At the OFR2 level, Fe<sub>2</sub>RuBa<sub>3</sub>O<sub>9</sub> (space group P-3m1) (remark: doubtful: it includes the strain energy of another functional's geometry) shows a ΔE<sub>f</sub> of -2.1 eV per atom.
At the SCAN level, C<sub>6</sub>Br<sub>3</sub>F<sub>3</sub> (space group C2/c) (remark: doubtful: it includes the strain energy of another functional's geometry) shows a ΔE<sub>f</sub> of -0.5 eV per atom.
At the SCAN+rVV10 level, SnMoSe4 (space group Cm) shows a DOS within ~0.2 eV of E<sub>F</sub> of 0.421 states/eV per atom.
According to HSE06, FeCuBr<sub>2</sub>I<sub>2</sub> (space group C2) has a computed bandgap of 2.0 eV.
At the r2SCAN+D3(BJ) level, C<sub>3</sub>S<sub>2</sub> (space group Cmce) shows an average volume per atom of 21 Å³ per atom.
At the HSE06 level, Ca2Y2O4IBr (space group P4mm) shows a mass per unit volume of 4.220 g/cm³, an average nearest-neighbor distance of 2.487 Å, a unit-cell parameter a of 4.012 Å, a c of 25.86 Å and an average Ca-site bond length (4 nearest neighbors) of 2.262 Å.
According to LDA, LaY2RhPd2Al3 (space group Amm2) has a DOS within ~0.2 eV of E<sub>F</sub> of 0.663 states/eV per atom.
At the SevenNet-0 (machine-learned potential) level, Al<sub>3</sub>CuPt<sub>4</sub> (space group P2/m) (in the Ag<sub>4</sub>CuAl<sub>3</sub> lattice) shows a K<sub>0</sub> of 98 GPa.